DFT results

When the band of the O-H stretch of weakly hydrogen-bonded OH bonded to Si (the lower in wavenumber of 2 such; 4 modes per cell) at the reacting site before the step O-H* + RuCpEt(CO)2 → O-Ru(C5H5)(CO)2* + C2H6 on SiO₂(101) (α-cristobalite, 4.9 single silanols/nm²) (1.6 nm² cell) is calculated with rev-vdW-DF2 (remark: not checked against measurements), the absolute IR intensity A per cell (E-field perpendicular to the surface) is 66 km/mol.